DFT results

[HSE06 on r²SCAN geometries] amorphous In-Ga-Zn oxide (In:Ga:Zn = 1:1:4), O atom (neighbours Ga at 1.80 Å (which has 4 O), Zn at 1.88 Å (4 O), Zn at 1.96 Å (4 O); 2.3 Å from the defect) at interstitial H (charge 0; as H on metal; nearest metals Zn at 1.8 Å, Zn at 2.1 Å, Ga at 2.4 Å, Zn at 2.4 Å and Zn at 2.9 Å) (remark: a learned potential made the glass; this form is never the stable one in HSE06): isotropic ¹⁷O hyperfine constant a_iso = -58.2 MHz, principal ¹⁷O hyperfine coupling constant of smallest magnitude = -38.7 MHz, intermediate-magnitude principal value of the ¹⁷O hyperfine tensor = -39.3 MHz, principal ¹⁷O hyperfine coupling constant of largest magnitude = -96.5 MHz
[r2SCAN meta-GGA] reduced-density amorphous InGaZnO4 (ρ = 5.53 g cm⁻³), O atom (neighbours Ga at 1.86 Å (which has 3 O), Zn at 2.04 Å (5 O), Zn at 2.05 Å (4 O), Zn at 2.06 Å (5 O); 2.8 Å from the defect) at an O vacancy (charge +1; the missing O was bonded to 2 In and 1 Ga; nearest metals Ga at 1.8 Å, In at 2.4 Å, In at 3.0 Å, Zn at 3.1 Å and In at 3.4 Å) (remark: not checked against measurements; a learned potential made the glass; it may ionize in a larger cell; this form is never the stable one in HSE06): isotropic ¹⁷O hyperfine constant a_iso = -82.0 MHz, principal ¹⁷O hyperfine coupling constant of smallest magnitude = -68.0 MHz, intermediate-magnitude principal value of the ¹⁷O hyperfine tensor = -69.0 MHz, principal ¹⁷O hyperfine coupling constant of largest magnitude = -107 MHz